Calculated properties

CaTaO2N (No. 33) / DFT-r2SCAN / magnetic moment: 0.00 μB/atom
pyrochlore Y2Ge2O7 (No. 227) / r2SCAN+rVV10 / magnetic moment: 0.00 μB/atom
TlTi8Nb8Sb7O48 (P1) / DFT-r2SCAN / magnetic moment: 0.00 μB/atom
SiTe (R3m) / optB86b-vdW / magnetic moment: 0.00 μB/atom
BaCrO4 (No. 88) / DFT-r2SCAN / magnetic moment: 0.00 μB/atom
Y11Al20MoO48 (F222) / r2SCAN0 (remark: the magnetic order is undecided) / magnetic moment: 0.01 μB/atom
Y15Ag16GaSe32 (No. 1) / DFT-HSE06 / magnetic moment: 0.00 μB/atom
Ag2TeO3 (No. 14) / DFT-r2SCAN / magnetic moment: 0.00 μB/atom
Cs4KLiGa2F12 (No. 166) / r2SCAN+rVV10 / magnetic moment: 0.00 μB/atom
Ni7InS16 (No. 148) / DFT-r2SCAN / magnetic moment: 0.08 μB/atom
Al2Ge2O7 (No. 14) / r2SCAN+rVV10 / magnetic moment: 0.00 μB/atom
Y6Se5S (C2/m) / DFT-r2SCAN / magnetic moment: 0.00 μB/atom
ScGe2 (No. 63) / r2SCAN+rVV10 / magnetic moment: 0.00 μB/atom
Sc2InS (No. 194) / DFT-r2SCAN / magnetic moment: 0.00 μB/atom
In7GaAs8 (No. 216) / r2SCAN+rVV10 / magnetic moment: 0.00 μB/atom
Y2PbS (No. 141) / DFT-r2SCAN / magnetic moment: 0.00 μB/atom
SnGe3 (No. 115) / DFT-PBEsol / magnetic moment: 0.00 μB/atom
Sr4BiNbV6O22 (P1) / DFT-r2SCAN (remark: the magnetic order is undecided) / magnetic moment: 0.06 μB/atom
YNiIn (No. 189) / DFT-r2SCAN / magnetic moment: 0.00 μB/atom
ScZr2Bi (No. 82) / r2SCAN+rVV10 (remark: the magnetic order is undecided) / magnetic moment: 0.12 μB/atom
Lu2Mo4O15 (No. 14) / DFT-HSE06 / magnetic moment: 0.00 μB/atom
CsTbCdTe3 (No. 63) / HSE06+D3 (remark: 4f moments left out) / magnetic moment: 0.00 μB/atom
Ti4CuN2 (No. 63) / r2SCAN+rVV10 / magnetic moment: 0.00 μB/atom
MgZn2-type ScRu2 / r2SCAN+rVV10 / magnetic moment: 0.00 μB/atom
AgSnSe2 (No. 166) / r2SCAN+rVV10 / magnetic moment: 0.00 μB/atom
CuGePS (No. 29) / DFT-HSE06 / magnetic moment: 0.00 μB/atom
Si3P4 (I-42m) / DFT-r2SCAN / magnetic moment: 0.00 μB/atom
Li3Sc5S8 (No. 166) / r2SCAN+rVV10 / magnetic moment: 0.00 μB/atom
Ta4GaSi (No. 97) / DFT-r2SCAN / magnetic moment: 0.00 μB/atom
V5Si (No. 65) / DFT-PBEsol / magnetic moment: 0.00 μB/atom
TaSiAs (No. 129) / r2SCAN+rVV10 / magnetic moment: 0.00 μB/atom
quartz-type AlAsO4 / DFT-r2SCAN / magnetic moment: 0.00 μB/atom